Relaxed structures from a DFT study of N on O's site near the interface of amorphous HfO2 on amorphous InGa3Zn2O8

They can include metastable forms and reference structures, such as a clean host or a free molecule. Learned potentials proposed many of the starting structures, and made any amorphous part.

A periodic cell (Ga30Hf40In10O160Zn20), relaxed in r2SCAN:
260
Lattice="11 0 0 0 11 0 0 0 25.96" pbc="T T T"
O 0.672 1.319 0.338
Ga 0.86 4.836 0.259
O 4.439 5.832 0.604
Ga 1.854 9.333 0.56
O 4.343 0.017 0.667
O 0.674 7.935 0.761
O 3.525 8.492 0.872
O 10.278 5.811 0.972
Zn 4.845 1.917 1.085
In 9.746 2.427 1.109
O 7.686 9.967 1.353
O 1.857 5.475 1.715
Zn 7.309 0.823 1.815
O 7.141 5.792 1.807
Zn 7.079 7.942 1.839
In 9.785 9.831 1.872
O 1.031 10.334 1.91
Ga 1.425 1.267 2.13
Ga 4.54 9.768 2.107
O 3.182 2.017 2.183
O 6.363 2.519 2.194
Ga 0.567 6.763 2.308
O 9.056 7.776 2.277
O 0.607 3.011 2.356
In 3.533 6.745 2.424
O 9.364 0.871 2.514
Ga 8.924 5.631 2.545
O 8.984 3.739 2.595
Zn 2.644 3.813 2.732
Zn 5.994 4.401 2.728
O 5.26 8.057 2.871
O 5.763 0.012 3.064
O 1.778 7.859 3.134
O 4.227 4.903 3.386
O 3.338 10.15 3.444
O 10.622 5.808 3.58
Zn 4.039 0.973 3.725
Ga 1.527 9.645 3.746
Zn 7.845 2.7 3.763
Ga 0.136 4.04 3.869
O 10.358 9.607 3.979
O 1.223 0.735 4.059
O 8.205 6.099 4.285
In 9.098 7.967 4.533
In 10.152 0.741 4.566
O 1.875 4.23 4.566
Ga 6.734 10.639 4.562
Ga 5.461 7.865 4.747
O 7.13 8.875 4.715
O 6.519 3.73 4.762
O 8.032 1.008 4.94
O 3.478 6.902 4.905
O 10.2 2.947 5.032
Ga 3.399 5.069 5.184
O 3.744 1.911 5.307
Ga 7.244 5.218 5.537
O 1.666 9.325 5.618
O 5.938 6.454 5.79
Zn 5.109 2.99 6.039
In 1.983 1.139 6.087
O 5.975 0.187 6.157
Ga 2.8 8.031 6.181
O 4.604 8.68 6.358
O 9.73 7.934 6.535
O 10.891 0.28 6.572
Ga 7.548 1.149 6.805
Ga 10.519 3.366 6.806
O 4.081 4.544 6.836
Zn 0.111 9.268 6.786
O 8.037 5.072 7.192
O 10.62 5.137 7.238
O 1.109 2.597 7.336
Ga 4.841 10.296 7.258
O 6.382 2.462 7.437
Zn 5.687 7.254 7.498
O 3.133 10.944 7.523
O 9.142 2.281 7.586
Ga 9.198 6.516 7.609
O 8.41 10.728 7.711
O 2.068 7.454 7.78
Ga 10.021 0.609 8.229
Zn 0.965 5.869 8.292
O 7.49 7.433 8.312
Ga 7.736 9.244 8.605
In 7.765 3.615 8.687
O 5.934 9.766 8.67
O 0.464 9.851 8.749
Ga 4.157 4.721 8.765
Zn 5.324 1.901 8.988
O 4.567 6.646 8.972
Zn 1.749 2.587 9.109
Ga 2.303 10.384 9.081
O 3.699 2.982 9.218
O 10.249 6.847 9.225
Ga 2.835 7.386 9.544
O 2.38 5.469 9.645
O 6.018 4.538 9.69
O 3.45 9.13 9.845
O 9.843 0.956 10.046
O 7.065 2.003 9.993
Ga 10.732 8.675 10.04
O 4.584 0.566 10.08
O 1.927 0.827 10.126
O 8.898 9.194 10.066
In 6.291 6.537 10.331
O 8.791 4.177 10.514
Ga 5.084 9.869 10.461
O 0.738 3.245 10.594
Ga 9.574 5.865 10.698
O 1.329 7.853 10.695
Ga 8.208 0.93 10.941
O 6.209 8.556 11.06
Zn 0.427 0.422 11.192
Ga 1.716 4.659 11.294
O 8.16 6.805 11.302
In 3.529 1.76 11.401
Zn 6.995 3.489 11.47
O 0.05 5.506 11.705
Ga 7.985 8.706 11.712
O 3.328 3.826 11.832
O 10.911 9.577 11.885
In 10.089 3.141 12.018
O 5.063 6.43 12.09
O 7.905 10.579 12.155
O 8.1 2.095 12.455
Ga 1.058 8.103 12.549
O 4.922 10.372 12.493
O 5.29 0.802 12.656
Ga 4.493 4.849 12.742
O 10.681 1.227 12.773
O 2.174 6.322 12.945
O 2.45 0.896 12.961
O 5.972 3.762 13.074
Zn 5.911 7.726 13.243
Zn 9.691 10.546 13.159
O 1.022 3.618 13.313
O 7.72 8.261 13.526
O 9.497 4.458 13.636
O 10.649 7.439 13.575
Zn 3.319 10.261 13.609
Hf 0.286 5.517 13.826
Hf 6.926 1.043 13.986
O 2.145 8.703 14.002
Hf 1.16 1.835 14.178
O 4.33 5.19 14.611
Zn 8.93 7.258 14.596
Hf 3.166 6.902 14.708
O 8.539 10.979 14.725
O 4.932 7.996 14.886
O 5.133 2.03 15.079
O 10.37 2.39 15.248
O 7.615 2.6 15.193
Hf 5.86 3.9 15.163
O 0.369 0.005 15.28
O 5.984 10.635 15.327
O 7.326 5.287 15.415
O 1.666 5.674 15.38
O 3.098 10.582 15.513
Hf 9.137 4 15.598
O 10.105 5.878 15.637
O 2.305 2.426 15.712
Hf 9.669 0.776 16.115
Hf 1.464 9.546 16.213
O 7.873 7.707 16.326
Hf 4.516 0.668 16.368
Hf 6.122 8.888 16.387
O 2.62 7.739 16.608
O 10.899 8.122 16.744
Hf 0.663 6.228 17.034
O 0.062 4.01 17.08
O 5.713 4.228 17.331
Hf 1.863 3.119 17.445
Hf 7.083 5.931 17.356
O 8.503 4.437 17.538
O 5.436 7.26 17.568
O 10.091 10.398 17.59
O 6.049 1.163 17.711
O 4.772 9.792 17.665
O 9.406 1.859 17.886
Hf 9.131 8.536 17.854
O 7.434 9.722 17.936
O 2.12 10.164 17.938
O 3.573 1.927 17.988
O 2.257 5.033 18.042
Hf 3.647 8.115 18.433
O 1 1.683 18.585
Hf 5.369 2.78 18.757
Hf 9.954 3.695 18.824
O 8.207 6.899 18.752
O 10.725 5.826 18.866
O 1.666 7.628 19.072
Hf 10.205 0.527 19.264
Hf 6.593 0.036 19.363
Hf 2.729 0.487 19.426
O 10.111 8.477 19.616
O 7.021 2.212 19.835
O 3.855 6.502 19.794
Hf 1.738 5.723 19.93
O 4.725 0.991 20.053
O 8.709 4.573 20.123
O 3.385 9.506 20.08
O 0.736 3.929 20.157
O 8.485 10.868 20.184
O 0.86 10.844 20.303
O 4.606 3.664 20.403
Hf 9.433 6.486 20.45
O 9.87 2.181 20.489
Hf 0.918 8.814 20.619
O 6.235 9.81 21.006
O 2.459 1.841 21.057
O 0.36 6.814 21.3
Hf 7.683 3.323 21.405
O 8.119 7.708 21.372
Hf 0.594 2.408 21.531
Hf 4.572 5.453 21.461
O 6.596 5 21.811
O 2.516 5.511 21.785
Hf 4.408 9.122 21.896
Hf 8.215 9.648 21.889
Hf 4.282 2.076 22.038
O 10.349 9.502 21.999
O 5.319 7.27 22.115
O 2.313 8.427 22.134
O 9.081 5.576 22.4
O 4.225 0.044 22.518
O 6.269 2.212 22.539
O 4.212 4.004 22.964
Hf 7.283 6.676 22.978
O 8.704 2.842 23.064
O 0.462 3.553 23.111
Hf 1.588 6.771 23.137
O 0.493 0.976 23.185
O 8.759 10.777 23.545
O 7.343 8.689 23.551
Hf 10.757 10.195 23.831
O 3.186 1.751 24.023
Hf 9.614 4.453 24.008
O 0.3 8.204 23.992
O 4.314 9.008 24.008
O 3.173 6.406 24.281
O 5.865 5.941 24.444
Hf 7.127 2.193 24.487
O 0.315 5.803 24.559
Hf 3.94 10.916 24.601
O 6.099 0.303 24.653
Hf 1.279 2.224 24.655
O 8.558 6.401 24.71
Hf 4.153 4.508 24.918
O 1.923 10.273 24.934
O 8.043 3.885 25.222
Hf 7.543 9.996 25.211
Hf 4.69 7.494 25.321
O 5.427 3.001 25.432
O 10.692 3.483 25.535
O 2.326 3.857 25.485
Hf 10.186 7.374 25.476
O 9.656 9.425 25.574
O 8.242 1.206 25.885
Zn 7.126 5.425 25.917
O 6.373 8.35 25.956

A periodic cell (Ga60Hf80In20NO319Zn40, charge +5), relaxed in HSE06:
520
Lattice="11 11 0 -11 11 0 0 0 25.96" pbc="T T T"
O -4.759 8.417 0.01
Ga 0.809 4.833 0.202
Ga 0.845 15.845 0.227
O 0.609 1.337 0.392
O 0.637 12.325 0.369
Ga -9.21 9.344 0.576
Ga 1.798 9.335 0.565
O 4.519 5.713 0.682
O -6.745 10.989 0.67
O 4.292 10.975 0.669
O 4.461 16.752 0.741
O 0.608 18.956 0.769
O -0.742 5.837 0.942
O 0.438 8.11 0.867
O 3.449 8.435 0.873
O -7.568 8.464 0.945
Zn -6.243 12.874 1.023
Zn 4.747 12.892 1.011
O -0.775 16.819 0.965
In -1.292 2.459 1.109
In -1.25 13.402 1.105
O -3.291 9.934 1.312
O 7.649 9.989 1.299
O 1.819 5.519 1.649
O -3.846 5.855 1.712
Zn -3.709 11.817 1.704
Zn 7.249 11.875 1.713
O 1.797 16.492 1.72
O -3.817 16.847 1.695
Zn -3.946 7.964 1.779
Zn 7.077 7.959 1.794
In -1.208 9.762 1.821
In 9.726 9.868 1.856
O -10.036 10.347 1.935
O 1.07 10.365 1.948
Ga -6.528 9.764 2.102
Ga 4.502 9.777 2.111
Ga -9.63 12.299 2.139
Ga 1.41 12.272 2.125
O 6.204 13.633 2.142
Zn -5.262 15.55 2.133
Zn 5.683 15.59 2.097
O -7.876 13.032 2.189
O 3.151 13.013 2.197
O -4.781 13.591 2.153
Ga 0.505 6.773 2.269
Ga 0.477 17.773 2.286
O -1.945 18.839 2.301
O 0.566 3.048 2.383
In 3.468 6.766 2.421
O -2.012 7.751 2.362
O -1.636 11.812 2.449
O 0.59 14.006 2.376
O 9.296 11.891 2.486
O -2.113 14.678 2.55
Ga -2.112 16.552 2.517
In 3.422 17.767 2.488
O -2.119 3.746 2.561
Ga -2.132 5.634 2.551
Zn 2.607 3.853 2.699
Zn 2.623 14.825 2.72
O 5.214 8.072 2.845
O -5.801 8.069 2.875
O -5.254 11.029 2.974
O 5.757 11.066 3.006
O 1.738 7.847 3.116
O 1.659 18.863 3.181
O 4.222 4.931 3.359
O 4.21 15.904 3.383
O 3.357 10.144 3.503
O -7.71 10.176 3.454
O -0.416 5.81 3.556
Zn -3.437 13.803 3.638
Zn 7.524 13.896 3.627
O -0.438 16.767 3.553
Ga 1.525 9.639 3.732
Ga -9.546 9.678 3.726
Zn -6.99 12.001 3.699
Zn 4.037 12.002 3.729
Ga 0.148 4.082 3.887
Ga 0.166 15.051 3.864
O -0.703 9.605 3.968
O -0.743 20.676 4.012
O 1.183 11.731 4.07
O -9.868 11.769 4.064
O -2.857 17.081 4.232
O -2.823 6.043 4.329
Ga -4.254 10.639 4.437
In -1.956 7.944 4.509
Ga 6.724 10.654 4.49
In -0.903 11.762 4.461
In 10.049 11.825 4.514
In -1.981 18.972 4.458
O 1.891 4.287 4.558
O 1.879 15.248 4.593
Ga -5.543 7.863 4.707
Ga 5.41 7.881 4.712
O -3.905 8.884 4.705
O 7.064 8.884 4.67
O 3.472 6.927 4.885
O -2.991 11.994 4.859
O 3.439 17.879 4.869
O -0.765 2.981 5.043
O 7.997 11.966 4.971
O -0.74 13.933 5.003
O -4.409 14.575 5.075
O 6.587 14.56 5.12
Ga 3.437 5.091 5.158
Ga 3.443 16.04 5.171
O -7.334 12.919 5.297
O 3.672 12.962 5.298
Ga -3.808 16.217 5.492
Ga -3.798 5.184 5.578
O 1.607 9.267 5.59
O 1.606 20.369 5.595
O -5.122 6.43 5.732
O 5.874 6.444 5.719
O 5.853 11.219 6.01
O -5.112 11.253 5.951
In -9.125 12.236 6.019
In 1.901 12.22 6.01
Zn -5.978 13.948 6.125
Ga 2.73 19.045 6.065
Ga 2.771 8.025 6.16
Zn 5.055 13.895 6.197
O -6.452 8.695 6.29
O 4.576 8.681 6.387
O -1.291 18.914 6.413
O -1.336 7.913 6.504
O -0.177 11.278 6.492
O -0.211 0.358 6.567
Zn -0.037 20.354 6.636
Zn 0.02 9.275 6.688
Ga -3.561 12.194 6.677
Ga -0.537 14.418 6.748
Ga -0.571 3.401 6.81
Ga 7.408 12.101 6.784
O 4.043 4.557 6.851
O 4.059 15.534 6.857
Ga -6.264 10.383 7.019
Ga 4.742 10.366 7.159
O -3.082 16.241 7.213
O 1.048 2.656 7.313
O -0.446 5.147 7.313
O -3.052 5.157 7.293
O 0.975 13.544 7.35
O -0.485 16.143 7.276
Zn -5.38 7.227 7.419
Zn 5.664 7.222 7.432
O -7.934 11.027 7.426
O 3.024 10.991 7.398
O -4.727 13.354 7.529
O -1.958 13.35 7.454
O -1.927 2.347 7.598
Ga -1.846 6.548 7.628
O -2.68 10.816 7.647
O 6.291 13.311 7.616
Ga -1.918 17.66 7.59
O 2.079 7.389 7.742
O 2.048 18.451 7.669
O 8.278 10.762 7.8
Ga -1.061 11.717 8.053
Ga 9.87 11.664 8.197
Zn 0.922 16.921 8.189
Zn 0.949 5.874 8.303
O -3.632 7.592 8.261
O 7.393 7.657 8.254
O -5.156 10.159 8.511
Ga -3.38 9.377 8.585
In -3.302 14.659 8.557
O 0.38 20.83 8.646
In -3.351 3.6 8.704
O 0.444 9.728 8.652
O 5.76 10.406 8.682
Ga 4.178 4.711 8.787
Ga 4.191 15.641 8.775
O -6.458 6.712 8.932
Ga 7.425 9.421 8.885
Ga 2.209 10.298 8.895
Ga -8.84 10.355 8.885
Zn 1.723 2.683 9.028
O 4.573 6.638 8.952
Zn 1.813 13.581 9.005
Zn -5.606 12.794 9.196
O 3.772 13.845 9.182
O -7.258 13.925 9.189
O -0.819 17.94 9.155
O -0.803 6.872 9.255
Zn 5.414 12.539 9.257
Ga 2.833 18.398 9.389
Ga 2.85 7.39 9.489
O 2.393 16.449 9.514
O 2.388 5.464 9.65
O 3.475 9.158 9.597
O -4.955 15.594 9.642
O 5.976 15.659 9.596
O -7.607 9.207 9.666
O -1.014 12.017 9.866
Ga -0.28 8.654 10.002
O -2.108 9.296 9.974
O 1.969 11.723 9.991
O -9.082 11.79 9.966
O 9.848 12.017 10.033
O -3.827 13.083 9.97
Ga -0.317 19.7 9.966
O 8.916 9.335 10.147
O 7.13 13.069 10.134
In -4.738 6.657 10.239
Ga -5.993 9.961 10.19
In 6.321 6.63 10.259
O -2.125 15.216 10.301
O -2.168 4.173 10.495
O 6.404 8.79 10.54
O 1.316 18.801 10.514
Ga -1.425 16.895 10.612
Ga -1.466 5.878 10.732
O 1.361 7.843 10.67
Ga 4.855 9.873 10.719
O -6.186 11.678 10.699
O 1.175 14.131 10.745
O 1.141 3.15 10.788
O -4.759 8.778 10.767
Ga -2.608 12.023 10.774
O 4.796 11.693 10.89
Ga 8.265 11.937 11.036
Zn 0.414 0.43 11.085
Zn 0.477 11.341 11.079
O -2.892 6.886 11.197
In -7.752 12.971 11.205
O -2.822 17.855 11.202
In 3.233 12.954 11.299
Zn -3.783 14.667 11.346
Ga 1.882 15.824 11.28
Ga 1.872 4.8 11.457
Ga -3.056 8.843 11.58
Zn 7.189 14.477 11.591
O 0.029 16.346 11.58
O -0.024 5.32 11.719
Ga 7.951 8.788 11.716
O 3.524 14.989 11.695
O 3.544 3.952 11.776
O -0.088 9.535 11.825
O 0.089 20.589 11.811
In -0.768 3.169 12.014
O -5.897 6.661 12.038
O -3.032 10.765 12.027
In -0.633 14.201 11.974
O 5.293 6.421 12.06
O 7.682 10.666 12.23
O -2.571 13.255 12.263
O 4.486 9.26 12.409
Ga 1.141 18.987 12.37
Ga 1.113 8.052 12.544
O 8.298 13.095 12.537
Ga 4.655 16.006 12.603
Ga 4.81 4.816 12.698
O -0.128 12.211 12.684
O 2.143 17.228 12.743
O -0.094 1.278 12.765
O 2.145 6.278 12.885
O -8.231 11.938 12.936
O 2.649 11.92 13.006
O -4.778 14.605 13.014
O 6.227 15.162 13.029
Zn -1.25 10.606 13.072
Zn 5.706 7.979 13.235
O -5.802 10.023 13.243
O 1.259 3.685 13.348
Zn -4.886 7.569 13.384
O 7.625 8.227 13.43
O -3.199 8.392 13.371
Zn 10.34 10.358 13.443
O 1.14 14.612 13.369
O -0.335 18.427 13.391
O -0.359 7.356 13.464
Zn 3.433 10.207 13.604
O -1.396 15.414 13.621
Zn -7.893 10.262 13.69
Hf -3.726 12.476 13.737
O 2.327 19.562 13.72
O -1.315 4.208 13.823
Hf 0.316 16.529 13.769
Hf 0.283 5.477 13.907
N -5.044 10.604 13.992
Hf 1.397 1.887 14.088
O 2.1 8.585 14.11
Hf 7.369 11.808 14.086
Hf 1.284 12.805 14.177
O 4.458 5.12 14.526
O 4.279 16.194 14.457
Zn -2.17 18.19 14.483
Zn -1.937 7.494 14.589
O -2.401 11.194 14.59
Hf 3.22 6.836 14.744
O 8.902 10.685 14.722
O 5.59 13.029 14.713
Hf 3.203 17.945 14.689
O -5.588 12.908 14.846
O -5.945 7.774 14.973
O 4.932 7.91 15.025
O -10.407 10.863 14.994
Hf 5.781 15.011 15.085
O -5.059 10.329 15.217
O -3.209 13.681 15.206
Hf -5.035 14.908 15.233
O 6.078 10.632 15.285
O 0.483 10.973 15.277
O -0.449 13.372 15.27
O 1.699 16.726 15.307
O 1.697 5.604 15.425
O 8.34 13.132 15.362
O -3.601 16.281 15.385
O 3.317 10.541 15.526
O -7.778 10.461 15.605
O -8.217 13.282 15.595
O 2.646 13.334 15.631
Hf -1.692 15.027 15.641
O -0.849 16.919 15.556
O 0.135 2.334 15.656
O -3.64 5.041 15.671
O -0.871 5.901 15.673
Hf -1.81 4.038 15.827
O -3.004 7.879 16.148
Hf 1.6 9.464 16.149
Hf -1.231 11.756 16.093
Hf 9.869 11.869 16.095
Hf 4.551 11.988 16.131
Hf -6.708 11.983 16.245
O -3.128 18.694 16.274
Hf 1.377 20.554 16.383
Hf 6.13 8.917 16.453
O 2.71 7.633 16.634
Hf -4.864 8.565 16.606
O 2.648 18.78 16.572
O 0.002 8.117 16.736
O -0.048 19.047 16.683
O 0.095 15.043 17.014
Hf 0.71 17.175 17.022
Hf 0.709 6.209 17.131
O 5.381 14.866 17.065
Hf 1.712 3.026 17.188
O -0.065 4.094 17.166
O -5.23 15.139 17.26
Hf -3.824 16.972 17.339
Hf 1.919 14.061 17.355
O -0.558 21.37 17.358
O -1.021 10.352 17.546
O -2.421 15.457 17.519
O -5.543 7.013 17.609
O 5.524 7.156 17.6
O -5.137 12.082 17.572
O 5.88 12.139 17.631
O -2.566 4.131 17.747
Hf -1.796 19.564 17.729
Hf -1.846 8.423 17.804
O 7.608 9.82 17.768
O -1.582 12.857 17.804
O -1.532 1.674 17.926
Hf -4.113 5.456 17.882
O -3.559 9.56 17.946
O 2.185 10.085 17.881
O -7.495 12.989 17.949
O -6.07 9.583 17.982
O 4.99 9.622 17.985
O -8.815 10.165 18.005
O 3.483 12.865 17.97
O 2.238 15.951 18.029
O 2.179 4.822 18.056
O 1.046 1.726 18.511
Hf 3.696 7.991 18.486
Hf -7.403 8.069 18.512
O 0.948 12.732 18.498
O -2.78 6.759 18.692
O -2.647 17.968 18.696
Hf -5.651 13.728 18.756
Hf -0.987 14.658 18.812
Hf 5.254 13.766 18.861
O -0.256 16.804 18.857
Hf -0.987 3.527 18.97
O -0.26 5.739 18.951
O 1.665 7.468 19.025
O 1.619 18.599 19.031
Hf -4.594 10.824 19.223
Hf -0.935 11.469 19.232
Hf 6.425 10.927 19.257
Hf 10.115 11.253 19.273
Hf 2.649 11.434 19.36
Hf -8.302 11.554 19.421
O 6.121 15.626 19.507
O -0.799 19.879 19.46
O -0.888 8.354 19.588
O -4.007 13.183 19.738
O 3.785 17.46 19.73
O 3.855 6.372 19.759
O 6.891 13.016 19.824
Hf 1.722 16.688 19.944
Hf 1.708 5.569 19.964
O 4.601 11.892 20.019
O -6.319 11.955 19.99
O 3.25 9.395 20.093
O 0.738 10.734 20.129
O -2.644 10.796 20.095
O 8.343 10.783 20.136
O -2.277 15.538 20.086
O -7.764 9.45 20.155
O 0.683 14.918 20.226
O 0.688 3.83 20.316
O -2.149 4.442 20.326
O -1.068 1.937 20.435
O -10.132 10.93 20.356
O -1.186 13.137 20.438
O -6.384 14.601 20.403
Hf -1.559 17.415 20.45
Hf -1.565 6.443 20.493
O 4.153 14.43 20.465
Hf 0.927 8.734 20.552
Hf 0.979 19.857 20.611
O -4.871 9.729 20.923
O 6.15 9.741 20.971
O 2.283 12.626 21.108
O -8.512 12.827 21.078
O 0.347 17.861 21.236
O 0.374 6.759 21.312
O -2.953 7.67 21.336
Hf -3.337 14.251 21.333
Hf 7.461 14.286 21.299
Hf 4.658 16.31 21.264
O -2.862 18.687 21.314
Hf 4.579 5.391 21.442
Hf 0.582 2.179 21.53
Hf 0.503 13.357 21.555
O 2.539 5.495 21.813
Hf -2.881 9.616 21.813
Hf 8.136 9.631 21.837
O -4.389 15.961 21.768
O 2.56 16.581 21.767
Hf -6.632 9.047 21.929
Hf 4.355 9.081 21.881
O -0.72 9.459 21.95
O -4.441 4.934 22.032
O -5.762 7.182 22.039
Hf -6.713 13.025 22.048
Hf 4.128 13.015 22.042
O -0.692 20.51 21.951
O 5.29 7.22 22.066
O 2.276 8.396 22.143
O 2.274 19.43 22.2
O -1.908 16.57 22.361
O -1.921 5.712 22.525
O -6.756 11.001 22.535
O 4.155 10.972 22.532
O -4.718 13.167 22.503
O 6.13 13.166 22.524
O -2.39 2.789 22.89
O 4.162 14.995 22.93
Hf -3.751 17.662 22.91
Hf -3.807 6.703 22.984
O -2.281 13.817 22.991
O -6.779 14.949 22.955
O 0.423 3.395 23.109
Hf 1.581 6.763 23.13
O 0.461 14.53 23.128
Hf 1.593 17.755 23.13
O 0.486 0.888 23.233
O 0.398 11.966 23.225
O -3.878 8.751 23.445
O 7.259 8.661 23.496
O -2.329 10.742 23.481
O 8.694 10.732 23.525
Hf -1.353 4.295 23.816
Hf -0.335 10.161 23.762
Hf -0.319 21.14 23.799
O 0.327 8.204 23.997
O -6.753 8.944 24.038
O 4.289 8.942 24.018
O -7.837 12.716 24.031
O 3.134 12.716 24.031
Hf -1.386 15.423 23.95
O 0.258 19.178 23.968
O 5.807 5.939 24.407
O 3.12 6.349 24.376
Hf 7.055 13.218 24.418
O 3.073 17.381 24.414
O 0.263 5.77 24.506
O -5.244 5.977 24.494
Hf -3.887 13.183 24.453
Hf -7.09 10.874 24.592
Hf 3.894 10.864 24.583
O 0.287 16.79 24.55
O -2.459 17.433 24.635
Hf 1.256 2.173 24.681
O -4.933 11.312 24.707
O 6.064 11.3 24.67
Hf 1.24 13.206 24.671
O -2.615 6.74 24.772
Hf 4.114 15.501 24.832
Hf 4.116 4.464 24.881
O -2.994 3.967 25.001
O -9.107 10.28 24.974
O 1.912 10.27 24.96
Hf -3.511 9.937 25.145
O -3.004 14.906 25.104
Hf 7.484 9.954 25.155
Hf 4.651 7.456 25.325
Hf -0.843 7.346 25.401
Hf -6.399 7.467 25.393
O -5.598 13.982 25.42
O 5.385 14.008 25.413
Hf -0.84 18.361 25.447
O -0.362 3.478 25.517
O 2.289 3.821 25.483
O -1.407 9.424 25.491
O -0.346 14.49 25.542
O 2.304 14.834 25.494
O -1.4 20.402 25.56
Zn -3.783 5.508 25.808
Zn -3.826 16.493 25.795
O 6.333 8.325 25.94
O -2.779 12.264 25.893
O 8.18 12.332 25.889
